r2SCAN meta-GGA run on C15 SrIr2 finished: volume per atom = 19.0 Å³/atom
HSE06 hybrid DFT run on rhombohedral BiAlO3 in R3c finished: volume per atom = 11.1 Å³/atom
a fit to the RPA's screening (on r²SCAN's bands) run on Mg2ZnI6 in P-31m finished: inverse screening length μ = 1.18 Å⁻¹
r2SCAN meta-GGA run on Pd3TlH in Pm-3m finished: D_calc = 12.72 g/cm3, cohesive energy = 3.63 eV atom⁻¹, density of states at the Fermi level = 0.079 per eV per atom